Simulation summary

A Ga atom (bonded to 5 O at 1.88 to 2.00 Å) in a-InGaZnO$_4$ cooled at a rate of 270 × 10¹² K/s (undefected host, quenched structure no. 7) was studied in LAK on r2SCAN geometries (remark: such values missed their lab check; a learned potential made the glass; the sign means little, as η is near 1), where its ⁷¹Ga quadrupolar coupling constant C_Q equals -17.1 MHz.